## NiP₂O₆ (No. 162)
PBEsol results
remark: not the ground state
ρ: 4.741 g/cc
nearest-neighbor distance averaged over all atoms: 1.744 angstrom
a-axis lattice constant: 4.484 angstrom
cell parameter along the c axis: 4.358 angstrom
average of the 6 shortest interatomic distances from the P site: 1.703 angstrom

## LiAuB₂C₂ (No. 164)
PBEsol results
ρ: 6.712 g/cc
nearest-neighbor distance averaged over all atoms: 1.886 angstrom
a-axis lattice constant: 2.716 angstrom
cell parameter along the c axis: 9.666 angstrom
average of the 18 shortest interatomic distances from the Au site: 3.214 angstrom

## NbP (No. 225)
PBEsol results
ρ: 6.505 g/cc
nearest-neighbor distance averaged over all atoms: 2.510 angstrom
a-axis lattice constant: 5.020 angstrom
average of the 6 shortest interatomic distances from the P site: 2.510 angstrom
expt.: NbP (β, I41md): density 6.48 g/cm³

## TlPbBr3 (Pm-3m)
PBEsol results
ρ: 5.478 g/cc
nearest-neighbor distance averaged over all atoms: 3.153 angstrom
a-axis lattice constant: 5.823 angstrom
average of the 12 shortest interatomic distances from the Tl site: 4.117 angstrom